Crystal & Symmetry & Case & Theory & Result & measured \\
\hline
rhombohedral AlCdSbSe & R3m & - & a fit to the RPA's screening (on r2SCAN's bands) & range-separation parameter μ 1.14 Å⁻¹ & - \\
(010) monoclinic KVO$_{2}$(SeO$_{4}$)·H$_{2}$O surface & P2$_{1}$/c & - & r2SCAN & surface formation energy 0.32 J m-2 & - \\
monoclinic Rh$_{3}$Nd$_{3}$Si & C2/m & - & r2SCAN & crystal density 8.36 g/cc; signed distance to the hull of all other phases (positive above) 32 meV/atom; density of states at the Fermi level 0.50 per eV per atom & - \\
tetragonal Sr-122 (SrFe$_{2}$As$_{2}$) & I4/mmm & - & r2SCAN & crystal density 5.80 g/cc; signed distance to the hull of all other phases (positive above) -72 meV/atom; E$_{coh}$ 4.02 eV/atom; density of states at the Fermi level 0.08 per eV per atom & density 6.098 g/cm³ (ThCr2Si2 type, single crystal, 250 K, single-crystal x-ray diffraction) \\
Ga5Sb3S3 & Pmm2 & - & HSE06 & calculated energy band gap 0.66 eV & - \\
monoclinic Sc$_{4}$GeTe$_{4}$ & C2/m & - & r2SCAN+rVV10 & magnetization M 0.00 μB per atom & - \\
monoclinic Sc$_{2}$GeTe$_{4}$ & C2/m & temperature: 600, bands: hse06, carriers: holes, doping: 19 & strained cells' stresses (r2SCAN+rVV10) & longitudinal modulus M passed to AMSET 76 GPa & - \\
titanium tin carbide MAX phase & - & - & r2SCAN & magnetization M 0.00 μB per atom & - \\